Calculated properties

Calculations on trigonal ordered Ga0.625Al0.375N (space group P3m1) with HSE06@PBE yield a calculated lowest direct bandgap of 3.885 eV.

With DFT (PBE), we obtain for Ni3Ag3Al2 (space group Pmm2) (+2% biaxial strain in the (001) plane, other dimensions held) a nearest-neighbor distance averaged over all atoms of 2.664 Å, a minimum distance from Ni to its nearest neighbors of 2.570 Å and a maximum distance from Ni to its first-shell neighbors of 3.039 Å.